Simulation summary

According to DFT-HSE06, the Pb2HgS3 (100) surface (C2/m) (12.0 Å film) has a calculated Eg of 1.85 eV.
At the rVV10 level, Si_Ge in LaIr2Ge (I4_1/amd) (25% Si) shows a density of states within about 0.4 eV of the Fermi energy of 0.409 states/eV per atom.
According to r2SCAN+rVV10, a freestanding sheet of ScTeSe4 (C2/m) (1 layer) has a workfunction of 6.14 eV.
According to DFT-r2SCAN, ScRu3Sn2 (P-3m1) has a density of states within about 0.4 eV of the Fermi energy of 0.419 states/eV per atom.